{"formula": "Ga3In8MgN8Ni26Pd2", "sg": "Pm", "xc": "r²SCAN", "volume per atom [Å^3/atom]": 11.8}
{"formula": "KBa2Pt8", "sg": "Cm", "case": "no spin", "xc": "r²SCAN", "volume per atom [Å^3/atom]": 20.2}
{"formula": "Bi2KNb4Ta9", "sg": "P4/nmm", "xc": "r²SCAN", "volume per atom [Å^3/atom]": 23.0}
{"formula": "BaO6Sr2", "sg": "P-1", "xc": "r²SCAN", "volume per atom [Å^3/atom]": 15.1}